Crystal	Space group	Functional	Computed direct band gap [eV]
CdGa₂GeAs₄	I4̄2m	TPSSh	0.682